DFT results

- rutile tin dioxide, N_{O} defect, total magnetic moment 1 μB for q = +4 and 2 μB for q = +3, metastable configuration at q = +4: r²SCAN (remark: it has rearranged away from the named sites; the same atoms are lower as another defect; one charge is never the lowest (negative U); one vibration describes it poorly; one charge would lose its carrier to a band; from an extrapolated curve; such values missed their lab check) Huang–Rhys factor in charge state +4, starting from the geometry of charge state +3 45, Huang–Rhys factor in charge state +3, starting from the geometry of charge state +4 100
- Co substituting for Mo at the coincidence interface of tetragonal MoSi2(110) with Si-terminated 3C-SiC(111), substituting for Mo 1.3 Å from the interface plane, one solute atom per 0.71 nm², matched at 4:9 surface cells, rotated by 0.1°, SiC strained by -2% and -2.3%: r²SCAN (remark: not checked against measurements; an idealized interface, with no sites tried inside the SiC) ΔE_seg from a substitutional site in bulk MoSi2 (negative = attractive) -1.74 eV
- hydroxylated monoclinic HfO2(001), with 7.6 bridging OH per nm², O atom (in MoO2; bonded to Mo, and to Hf of the surface) of the adsorbed product of the step O-H* + O-MoO2Cl* → (O)2MoO2* + HCl (earlier: MoO2Cl2 binds at O-H and loses Cl as HCl), coverage 0.95 per nm²: r2SCAN+rVV10 (remark: the product may have lower forms) d_O-Mo 1.79 angstrom, bond length between adsorbate O and surface Hf 2.17 angstrom, height relative to the topmost heavy atom of the surface before adsorption 0.7 angstrom
- H-terminated Si(111), reaction Cl(g) + H* → HCl(g) (abstraction by a radical) at a surface Si atom, 1.15 nm² surface cell: HSE06-D3(BJ)//r2SCAN+rVV10 (remark: its k-points omit Γ, so the gap may be too wide) computed thin-slab band gap including surface states before the reaction 1.68 eV, highest occupied level of the slab relative to the vacuum level before the reaction -5.24 eV, lowest unoccupied orbital energy of the unreacted slab on the vacuum scale -3.56 eV
- SiO2(101) (α-cristobalite, 4.9 single silanols/nm²), band of the O-H stretch of weakly hydrogen-bonded OH bonded to Hf and Si (mixed with the O-H stretch of weakly hydrogen-bonded OH bonded to Si; one mode per cell) at the reacting site after the step O-HfBr3* + H → O-HfBr2* + HBr (earlier: HfBr4 binds at O-H and loses Br as HBr), 1.6 nm² supercell: r2SCAN+rVV10 (remark: such values missed their lab check in r2SCAN+rVV10; the product may have lower forms; rough for a hydrogen-bonded group) band position with Morse anharmonic correction 3354 cm^-1
- the reaction CH3I* → CH3* + I* on Pt(111): harmonic transition-state theory on optB88-vdW//rev-vdW-DF2 (remark: the same calculation in rev-vdW-DF2 missed its lab check on barriers) base-10 logarithm of the forward reaction rate constant in s⁻¹ at 200 °C 6.1, base-10 logarithm of the forward reaction rate constant in s⁻¹ at 300 °C 7.3, base-10 logarithm of the forward reaction rate constant in s⁻¹ at 400 °C 8.1, log10 k_b (s⁻¹ per site, unit coverages) at 300 °C -3.1, reactive sticking coefficient at 300 °C (log10) -0.1
- (2×2)-O_hcp/Ru(0001) at θ_O = 0.25, C atom (bonded to 3 F and C; one of 2 alike) of intact adsorbed hexafluoroacetylacetone (enol), surface coverage 0.99 nm⁻²: r2SCAN ΔSCF on r2SCAN+rVV10 geometries (remark: not checked against measurements) core-level C 1s binding-energy shift (relative to C bonded to 3 F and C in gaseous Hhfac, a mean over 2 such atoms, after adding the adsorbate-free surface's work function) -2.49 eV, initial-state part of the C 1s shift (relative to C bonded to 3 F and C in gaseous Hhfac, a mean over 2 such atoms, after adding the adsorbate-free surface's work function) -0.11 eV, final-state (screening) part of the C 1s shift (relative to C bonded to 3 F and C in gaseous Hhfac, a mean over 2 such atoms, after adding the adsorbate-free surface's work function) -2.38 eV
- amorphous oxide with a metal composition of In:Ga:Zn = 1:4:1, O atom (bonded to 1 In and 2 Ga; 3.29 Å from the defect) at an O vacancy (charge 0; the missing O was bonded to 1 Ga and 2 Zn; nearest metals Zn at 1.5 Å, Ga at 1.7 Å, Zn at 1.9 Å, Ga at 3.2 Å and In at 3.6 Å): HSE06 on r2SCAN geometries (remark: such values missed their lab check; a learned potential made the glass; includes a lasting rearrangement of the glass) ¹⁷O quadrupolar coupling constant C_Q 6.26 MHz